DFT results

Formula  Symmetry  Case  Theory  Calculated VBM–CBM gap [eV]
FeB-type hafnium monosilicide  -  -  WC  0.0
ordered K2.5Rb0.5Au2Br0.5Cl0.5  Imm2  -  PBEsol+D3  0.0
Ba2MgIn3  Cm  at 2 GPa  HSE06  0.0
Pb5Te3SSe  Cm  -  HSE06  1.2
HfAsBi  P4/nmm  -  HSE06  0.0
In2Al5P3As4  R3m  -  r2SCAN  1.7
ordered Mg0.5Cd0.5SnPAs  P1  +3% uniaxial strain along [100], other dimensions held  HSEsol  1.1
AlBP2  Pmn2_1  +2.25% uniaxial strain along [100]  MGGAC  1.3